Calculated properties

r2SCAN ΔSCF on r2SCAN+rVV10 geometries run on bare W(110), surface W atom (bonded to 10 W, and to Cl of the adsorbate; level with the adsorbate-free surface's top heavy atom; one of 6 alike) beside reacted SOCl2 (split into S (on W), O (on W) and 2 × Cl (on W)), coverage 0.88 per nm² (remark: its lab check passed, but had no case like this; other products may be lower) finished: BE(W 4f7/2) relative to the Fermi edge with single-line experimental calibration = 31.21 eV, W 4f7/2 core-level shift with respect to the substrate line = -0.18 eV, initial-state component of the W 4f7/2 binding energy shift with respect to the substrate line = 0.01 eV, W 4f7/2 XPS shift due to final-state effects, measured from the substrate's own peak = -0.19 eV